Compound; Symmetry; Theory; Remark; ΔE_mix vs. P-3m1 HfS2 and P-3m1 SnS2 [meV atom⁻¹]
HfSn3S8; P-3m1; LDA; doubtful: it includes the strain energy of another functional's geometry; 55.84